With r2SCAN, we obtain for the C interstitial (C_i) in alpha-quartz silica in P3_221 (charge +2, atom: O with 1 C at 1.28 Å and 1 Si at 1.73 Å, 1.3 Å from the defect) (remark: metastable, as the same atoms form a lower defect) a net Bader charge on O in the ground state of -1.33 e and an O Bader charge variation ΔQ with respect to the perfect lattice of 0.29 e.